First-principles data

Ba2AuN (Cmcm)
functional: HSE06
remark: doubtful: it includes the strain energy of another functional's geometry
formation energy: -0.53 eV/atom